- near-interface Zn_Hf in an a-HfO$_{2}$/a-InGaZn$_{4}$O$_{7}$ stack, z = 2.5 Å into a-HfO$_{2}$ (z = 0 at interface 1), bonding neighbors: 7 O: HSE06 (remark: one site in one model; a metastable level; this method missed its lab check) Fermi level above the amorphous InGaZn$_{4}$O$_{7}$ VBM at which charge states +1 and 0 have equal formation energy 1.24 eV, (+1/0) charge transition level below the CBM of amorphous InGaZn$_{4}$O$_{7}$ 1.23 eV, Fermi level above the amorphous HfO$_{2}$ VBM at which charge states +1 and 0 have equal formation energy 1.02 eV, (+1/0) charge transition level below the CBM of amorphous HfO$_{2}$ 4.53 eV, Fermi level above the amorphous InGaZn$_{4}$O$_{7}$ VBM at which charge states 0 and -1 have equal formation energy 1.92 eV, (0/-1) charge transition level below the CBM of amorphous InGaZn$_{4}$O$_{7}$ 0.55 eV
- near-interface Sn_Zn in an a-Al$_{2}$O$_{3}$/a-InGaZn$_{4}$O$_{7}$ stack, z = 2.7 Å into a-InGaZn$_{4}$O$_{7}$ (z = 0 at interface 2), bonding neighbors: 4 O: HISS (remark: one site in one model; the glass itself may hold the carrier; not converged with the cell's size; the same calculation in HSE06 missed its lab check) Fermi level above the amorphous InGaZn$_{4}$O$_{7}$ VBM at which charge states +2 and 0 have equal formation energy 2.91 eV